Simulation summary

Calculations on ScNbO4 in C2/m with r2SCAN shifted to the HSE06 gap yield an optical absorption edge at 1 μm⁻¹ (direct transitions only) of 5.33 eV, a theoretical excess of the optical onset over the energy gap of 0.51 eV, an optical absorption edge at 10 μm⁻¹ (direct transitions only) of 5.53 eV, a coefficient of direct absorption for 589 nm light of 0.00 per μm and an ideal PCE at 0.5 μm absorber thickness (direct transitions only) of 0.0 %.
Calculations on BaPbF6 in R-3 with r2SCAN shifted to the HSE06 gap yield an optical absorption edge at 1 μm⁻¹ (direct transitions only) of 5.52 eV, a theoretical excess of the optical onset over the energy gap of 0.16 eV, an optical absorption edge at 10 μm⁻¹ (direct transitions only) of 6.01 eV, a coefficient of direct absorption for 589 nm light of 0.00 per μm and an ideal PCE at 0.5 μm absorber thickness (direct transitions only) of 0.0 %.
Calculations on KUBr6 in Cc with r2SCAN+rVV10 shifted to the HSE06 gap yield an optical absorption edge at 1 μm⁻¹ (direct transitions only) of 3.49 eV, a theoretical excess of the optical onset over the energy gap of 0.58 eV, an optical absorption edge at 10 μm⁻¹ (direct transitions only) of 3.62 eV, a coefficient of direct absorption for 589 nm light of 0.00 per μm and an ideal PCE at 0.5 μm absorber thickness (direct transitions only) of 1.4 %.
With r2SCAN shifted to the HSE06 gap, we obtain for Bi2O(SO4)2 in P-1 an optical absorption edge at 1 μm⁻¹ (direct transitions only) of 5.53 eV, a theoretical excess of the optical onset over the energy gap of 0.33 eV, an optical absorption edge at 10 μm⁻¹ (direct transitions only) of 5.74 eV, a coefficient of direct absorption for 589 nm light of 0.00 per μm and an ideal PCE at 0.5 μm absorber thickness (direct transitions only) of 0.0 %.
Calculations on Zn2Mn3O8 in P63mc with r2SCAN+U shifted to the HSE06 gap yield an optical absorption edge at 1 μm⁻¹ (direct transitions only) of 3.13 eV, a theoretical excess of the optical onset over the energy gap of 0.30 eV, an optical absorption edge at 10 μm⁻¹ (direct transitions only) of 3.60 eV, a coefficient of direct absorption for 589 nm light of 0.00 per μm and an ideal PCE at 0.5 μm absorber thickness (direct transitions only) of 3.1 %.
With r2SCAN shifted to the HSE06 gap, we obtain for LiAgCl2 in P-4m2 an optical absorption edge at 1 μm⁻¹ (direct transitions only) of 4.12 eV, a theoretical excess of the optical onset over the energy gap of 0.05 eV, an optical absorption edge at 10 μm⁻¹ (direct transitions only) of 6.00 eV, a coefficient of direct absorption for 589 nm light of 0.00 per μm and an ideal PCE at 0.5 μm absorber thickness (direct transitions only) of 0.0 %.
Calculations on SrZr(PO4)2 in P-1 with r2SCAN shifted to the HSE06 gap yield an optical absorption edge at 1 μm⁻¹ (direct transitions only) of 6.21 eV, a theoretical excess of the optical onset over the energy gap of 0.11 eV, an optical absorption edge at 10 μm⁻¹ (direct transitions only) of 6.46 eV, a coefficient of direct absorption for 589 nm light of 0.00 per μm and an ideal PCE at 0.5 μm absorber thickness (direct transitions only) of 0.0 %.
With r2SCAN shifted to the HSE06 gap, we obtain for KY(SeO4)2 in C2/m an optical absorption edge at 1 μm⁻¹ (direct transitions only) of 6.68 eV, a theoretical excess of the optical onset over the energy gap of 0.59 eV, an optical absorption edge at 10 μm⁻¹ (direct transitions only) of 7.20 eV, a coefficient of direct absorption for 589 nm light of 0.00 per μm and an ideal PCE at 0.5 μm absorber thickness (direct transitions only) of 0.0 %.
With r2SCAN shifted to the HSE06 gap, we obtain for GdHS in P63/mmc an optical absorption edge at 1 μm⁻¹ (direct transitions only) of 3.27 eV, a theoretical excess of the optical onset over the energy gap of 0.41 eV, an optical absorption edge at 10 μm⁻¹ (direct transitions only) of 3.78 eV, a coefficient of direct absorption for 589 nm light of 0.00 per μm and an ideal PCE at 0.5 μm absorber thickness (direct transitions only) of 2.1 %.
Calculations on Ba4Mn3ZrO12 in R-3m with r2SCAN+U shifted to the HSE06 gap yield an optical absorption edge at 1 μm⁻¹ (direct transitions only) of 4.02 eV, a theoretical excess of the optical onset over the energy gap of 0.12 eV, an optical absorption edge at 10 μm⁻¹ (direct transitions only) of 4.22 eV, a coefficient of direct absorption for 589 nm light of 0.00 per μm and an ideal PCE at 0.5 μm absorber thickness (direct transitions only) of 0.0 %.
With r2SCAN shifted to the HSE06 gap, we obtain for NaLiAl4Si2O10(OH)2 in C2 an optical absorption edge at 1 μm⁻¹ (direct transitions only) of 7.55 eV, a theoretical excess of the optical onset over the energy gap of 0.31 eV, an optical absorption edge at 10 μm⁻¹ (direct transitions only) of 8.44 eV, a coefficient of direct absorption for 589 nm light of 0.00 per μm and an ideal PCE at 0.5 μm absorber thickness (direct transitions only) of 0.0 %.
With r2SCAN shifted to the HSE06 gap, we obtain for Na2ZrSi4O11 in C2/c an optical absorption edge at 1 μm⁻¹ (direct transitions only) of 6.94 eV, a theoretical excess of the optical onset over the energy gap of 0.52 eV, an optical absorption edge at 10 μm⁻¹ (direct transitions only) of 7.31 eV, a coefficient of direct absorption for 589 nm light of 0.00 per μm and an ideal PCE at 0.5 μm absorber thickness (direct transitions only) of 0.0 %.
With r2SCAN+rVV10 shifted to the HSE06 gap, we obtain for C20H22N2O in P1 an optical absorption edge at 1 μm⁻¹ (direct transitions only) of 4.32 eV, a theoretical excess of the optical onset over the energy gap of 0.01 eV, an optical absorption edge at 10 μm⁻¹ (direct transitions only) of 4.51 eV, a coefficient of direct absorption for 589 nm light of 0.00 per μm and an ideal PCE at 0.5 μm absorber thickness (direct transitions only) of 0.0 %.
With r2SCAN shifted to the HSE06 gap, we obtain for CaC2O2N2 in R3c an optical absorption edge at 1 μm⁻¹ (direct transitions only) of 5.58 eV, a theoretical excess of the optical onset over the energy gap of 0.35 eV, an optical absorption edge at 10 μm⁻¹ (direct transitions only) of 6.08 eV, a coefficient of direct absorption for 589 nm light of 0.00 per μm and an ideal PCE at 0.5 μm absorber thickness (direct transitions only) of 0.0 %.
With r2SCAN+rVV10 shifted to the HSE06 gap, we obtain for C4H6AgN3O5 in Pnma an optical absorption edge at 1 μm⁻¹ (direct transitions only) of 4.48 eV, a theoretical excess of the optical onset over the energy gap of 0.27 eV, an optical absorption edge at 10 μm⁻¹ (direct transitions only) of 5.37 eV, a coefficient of direct absorption for 589 nm light of 0.00 per μm and an ideal PCE at 0.5 μm absorber thickness (direct transitions only) of 0.0 %.
With r2SCAN+rVV10 shifted to the HSE06 gap, we obtain for Na2YAcS4 in P2/m an optical absorption edge at 1 μm⁻¹ (direct transitions only) of 3.72 eV, a theoretical excess of the optical onset over the energy gap of 0.37 eV, an optical absorption edge at 10 μm⁻¹ (direct transitions only) of 3.96 eV, a coefficient of direct absorption for 589 nm light of 0.00 per μm and an ideal PCE at 0.5 μm absorber thickness (direct transitions only) of 0.5 %.
With r2SCAN+rVV10 shifted to the HSE06 gap, we obtain for C6H4CuN2O10 in C2/c an optical absorption edge at 1 μm⁻¹ (direct transitions only) of 3.05 eV, a theoretical excess of the optical onset over the energy gap of 0.08 eV, an optical absorption edge at 10 μm⁻¹ (direct transitions only) of 4.02 eV, a coefficient of direct absorption for 589 nm light of 0.00 per μm and an ideal PCE at 0.5 μm absorber thickness (direct transitions only) of 3.0 %.
With r2SCAN shifted to the HSE06 gap, we obtain for Pm2O2(CO3) in Cmcm (remark: 4f levels left out) an optical absorption edge at 1 μm⁻¹ (direct transitions only) of 6.06 eV, a theoretical excess of the optical onset over the energy gap of 0.43 eV, an optical absorption edge at 10 μm⁻¹ (direct transitions only) of 6.86 eV, a coefficient of direct absorption for 589 nm light of 0.00 per μm and an ideal PCE at 0.5 μm absorber thickness (direct transitions only) of 0.0 %.
Calculations on Li2FeScO4 in Imma with r2SCAN+U shifted to the HSE06 gap yield an optical absorption edge at 1 μm⁻¹ (direct transitions only) of 3.72 eV, a theoretical excess of the optical onset over the energy gap of 0.65 eV, an optical absorption edge at 10 μm⁻¹ (direct transitions only) of 4.39 eV, a coefficient of direct absorption for 589 nm light of 0.00 per μm and an ideal PCE at 0.5 μm absorber thickness (direct transitions only) of 1.0 %.
Calculations on Na4Ac3SbS8 in R-3m with r2SCAN+rVV10 shifted to the HSE06 gap yield an optical absorption edge at 1 μm⁻¹ (direct transitions only) of 2.91 eV, a theoretical excess of the optical onset over the energy gap of 0.35 eV, an optical absorption edge at 10 μm⁻¹ (direct transitions only) of 3.04 eV, a coefficient of direct absorption for 589 nm light of 0.00 per μm and an ideal PCE at 0.5 μm absorber thickness (direct transitions only) of 4.9 %.
With r2SCAN shifted to the HSE06 gap, we obtain for Rb2Tl2CdF6 in C2/m an optical absorption edge at 1 μm⁻¹ (direct transitions only) of 5.21 eV, a theoretical excess of the optical onset over the energy gap of 0.40 eV, an optical absorption edge at 10 μm⁻¹ (direct transitions only) of 5.35 eV, a coefficient of direct absorption for 589 nm light of 0.00 per μm and an ideal PCE at 0.5 μm absorber thickness (direct transitions only) of 0.0 %.
With r2SCAN shifted to the HSE06 gap, we obtain for Ba2AgF8 in Immm an optical absorption edge at 1 μm⁻¹ (direct transitions only) of 3.14 eV, a theoretical excess of the optical onset over the energy gap of 0.11 eV, an optical absorption edge at 10 μm⁻¹ (direct transitions only) of 3.79 eV, a coefficient of direct absorption for 589 nm light of 0.00 per μm and an ideal PCE at 0.5 μm absorber thickness (direct transitions only) of 3.0 %.
With r2SCAN+U shifted to the HSE06 gap, we obtain for Mg14NiMnO16 in Pmmm an optical absorption edge at 1 μm⁻¹ (direct transitions only) of 4.07 eV, a theoretical excess of the optical onset over the energy gap of 0.06 eV, an optical absorption edge at 10 μm⁻¹ (direct transitions only) of 4.29 eV, a coefficient of direct absorption for 589 nm light of 0.00 per μm and an ideal PCE at 0.5 μm absorber thickness (direct transitions only) of 0.0 %.
Calculations on Na3H5Se4O16 in P-1 with r2SCAN shifted to the HSE06 gap yield an optical absorption edge at 1 μm⁻¹ (direct transitions only) of 6.44 eV, a theoretical excess of the optical onset over the energy gap of 0.55 eV, an optical absorption edge at 10 μm⁻¹ (direct transitions only) of 6.98 eV, a coefficient of direct absorption for 589 nm light of 0.00 per μm and an ideal PCE at 0.5 μm absorber thickness (direct transitions only) of 0.0 %.
With r2SCAN+rVV10 shifted to the HSE06 gap, we obtain for C3H9N3O2 in P212121 an optical absorption edge at 1 μm⁻¹ (direct transitions only) of 6.39 eV, a theoretical excess of the optical onset over the energy gap of 0.03 eV, an optical absorption edge at 10 μm⁻¹ (direct transitions only) of 6.76 eV, a coefficient of direct absorption for 589 nm light of 0.00 per μm and an ideal PCE at 0.5 μm absorber thickness (direct transitions only) of 0.0 %.
Calculations on C5H9NO6S in P-1 with r2SCAN+rVV10 shifted to the HSE06 gap yield an optical absorption edge at 1 μm⁻¹ (direct transitions only) of 4.59 eV, a theoretical excess of the optical onset over the energy gap of 0.14 eV, an optical absorption edge at 10 μm⁻¹ (direct transitions only) of 4.61 eV, a coefficient of direct absorption for 589 nm light of 0.00 per μm and an ideal PCE at 0.5 μm absorber thickness (direct transitions only) of 0.0 %.
Calculations on La6CoSn2S14 in P3 with r2SCAN shifted to the HSE06 gap yield an optical absorption edge at 1 μm⁻¹ (direct transitions only) of 3.46 eV, a theoretical excess of the optical onset over the energy gap of 0.43 eV, an optical absorption edge at 10 μm⁻¹ (direct transitions only) of 4.34 eV, a coefficient of direct absorption for 589 nm light of 0.00 per μm and an ideal PCE at 0.5 μm absorber thickness (direct transitions only) of 1.8 %.
With r2SCAN shifted to the HSE06 gap, we obtain for Sc2Hf2O7 in C2/m an optical absorption edge at 1 μm⁻¹ (direct transitions only) of 6.25 eV, a theoretical excess of the optical onset over the energy gap of 0.18 eV, an optical absorption edge at 10 μm⁻¹ (direct transitions only) of 6.47 eV, a coefficient of direct absorption for 589 nm light of 0.00 per μm and an ideal PCE at 0.5 μm absorber thickness (direct transitions only) of 0.0 %.
Calculations on BaHf(AsO4)2 in P-3 with r2SCAN shifted to the HSE06 gap yield an optical absorption edge at 1 μm⁻¹ (direct transitions only) of 6.65 eV, a theoretical excess of the optical onset over the energy gap of 0.53 eV, an optical absorption edge at 10 μm⁻¹ (direct transitions only) of 7.12 eV, a coefficient of direct absorption for 589 nm light of 0.00 per μm and an ideal PCE at 0.5 μm absorber thickness (direct transitions only) of 0.0 %.
With r2SCAN shifted to the HSE06 gap, we obtain for SrCd(SeO3)2 in P21/c an optical absorption edge at 1 μm⁻¹ (direct transitions only) of 5.81 eV, a theoretical excess of the optical onset over the energy gap of 0.06 eV, an optical absorption edge at 10 μm⁻¹ (direct transitions only) of 6.01 eV, a coefficient of direct absorption for 589 nm light of 0.00 per μm and an ideal PCE at 0.5 μm absorber thickness (direct transitions only) of 0.0 %.
Calculations on inverse spinel MgGa2O4 in Imma with r2SCAN shifted to the HSE06 gap yield an optical absorption edge at 1 μm⁻¹ (direct transitions only) of 4.62 eV, a theoretical excess of the optical onset over the energy gap of 0.07 eV, an optical absorption edge at 10 μm⁻¹ (direct transitions only) of 5.50 eV, a coefficient of direct absorption for 589 nm light of 0.00 per μm and an ideal PCE at 0.5 μm absorber thickness (direct transitions only) of 0.0 %.
With r2SCAN shifted to the HSE06 gap, we obtain for Zn4Si2O7(OH)2·H2O in Imm2 an optical absorption edge at 1 μm⁻¹ (direct transitions only) of 5.50 eV, a theoretical excess of the optical onset over the energy gap of 0.27 eV, an optical absorption edge at 10 μm⁻¹ (direct transitions only) of 6.48 eV, a coefficient of direct absorption for 589 nm light of 0.00 per μm and an ideal PCE at 0.5 μm absorber thickness (direct transitions only) of 0.0 %.